Computed values

When Ta2Pt in I4/mcm, #140 is calculated with SOGGA, the density of states within about 0.2 eV of the Fermi level is 0.682 states/eV per atom.